Formula	Case	Method	Remark	Si 2p XPS peak position in binding energy (EF = 0, calibrated to one measured peak) [eV]
amorphous SiO2 between Ru(0001) electrodes with 1.1 more O per nm²	Si atom (bonded to 3 O at 1.63 to 1.66 Å and 1 Si at 2.51 Å; 1.4 Å from the defect's centre; 4.8 Å into the amorphous SiO2 from the electrode's outer plane) at an O vacancy (3.8 Å into the amorphous SiO2 from the electrode's outer plane) in a stack	r2SCAN ΔSCF	atoms' shifts narrowly missed their lab check; one small model of the interface; the oxide's binding energies are probably too high	102.55
a-SiO2 between two TiN(001) contacts (1.7 extra O/nm²)	Si atom (bonded to 3 O at 1.61 to 1.71 Å and 1 Si at 2.46 Å; 1.5 Å from the defect's centre; 3.0 Å into the amorphous SiO2 from the electrode's outer plane) at an O vacancy (3.9 Å into the amorphous SiO2 from the electrode's outer plane) in a stack	PBEsol ΔSCF on r2SCAN geometries	atoms' shifts narrowly missed their lab check; one small model of the interface; the oxide's binding energies are probably too high	102.29
monoclinic HfO2(010) between TiN(001) electrodes with 3.7 more O per nm²	added Si atom (bonded to 4 O at 1.61 to 1.69 Å; 3.6 Å into the monoclinic HfO2(010) from the electrode's outer plane) at Si on Hf's site (3.6 Å into the monoclinic HfO2(010) from the electrode's outer plane) in a stack	r2SCAN ΔSCF	atoms' shifts narrowly missed their lab check; one small model of the interface; includes a wider rearrangement of the stack; the oxide's binding energies are probably too high	103.00